Simulation summary

VMn2Co (P4/mmm) by r2SCAN meta-GGA => interband part of Im ε(ω) at a photon energy of 3 eV 26, interband part of Im ε(ω) at a photon energy of 5 eV 7.9
La2Pd4CuAl3 (P-4m2) by r2SCAN meta-GGA => interband part of Im ε(ω) at a photon energy of 0.5 eV 92, interband part of Im ε(ω) at a photon energy of 0.75 eV 48, interband part of Im ε(ω) at a photon energy of 1 eV 33, interband part of Im ε(ω) at a photon energy of 1.25 eV 22, interband part of Im ε(ω) at a photon energy of 1.5 eV 16, interband part of Im ε(ω) at a photon energy of 2 eV 11